Formula  Space group  Case  Theory  Surface energy per unit area [J m⁻²]
Li2MnTeO6  No. 5  (100) facet, 4.7 Å film  hybrid DFT (HSE06)  0.9
CrNi4  I4/m  (001) surface, 5.2 Å film  DFT (r2SCAN)  2.3